When N_O in a-InGaZnO4 (O site originally coordinated by Zn (1.91 Å) and three In (2.09, 2.18 and 2.27 Å)) is calculated with DD-PBE0 (remark: a learned potential made the glass; not checked against measurements, and a related check on crystals missed; a single hole may be bound too weakly; one site in one model), the transition level below conduction band (+1/0) is 2.19 eV, the transition level below conduction band (0/-1) is 1.62 eV, the transition level above valence band (+1/0) is 1.40 eV and the transition level above valence band (0/-1) is 1.98 eV. We ran r2SCAN meta-GGA on the O2 interstitial in amorphous In2O3 (site: beside a void, form at q = 0: triplet O2, metal bonds: none on the first O, In at 2.62 Å on the second O) (remark: a learned potential made the glass; not checked against measurements, and a related check on crystals missed; one site in one model; in a larger cell the conduction band may take its electrons) and found that its transition level below conduction band (0/-1) is -0.10 eV and its transition level below conduction band (-1/-2) is 0.26 eV. We ran HSE06 (relaxed in HSE06) on the O2 interstitial in amorphous Ga2O3 (site next to a void, relaxing at q = 0 to triplet O2 with no O–metal bonds) (remark: a learned potential made the glass; not checked against measurements, and a related check on crystals missed; one site in one model) and found that its transition level below conduction band (0/-2) is 1.16 eV, its transition level below conduction band (0/-1) is 1.18 eV and its transition level below conduction band (-1/-2) is 1.14 eV. We ran DD-PBE0 on a V_O+2H complex in a-InZnO (In:Zn = 1:1) (averaged over sites) (remark: a learned potential made the glass; not checked against measurements) and found that its transition level below conduction band (+2/0) is -0.77 eV and its transition level below conduction band (+2/0, after any downhill hop at each charge) is -0.60 eV.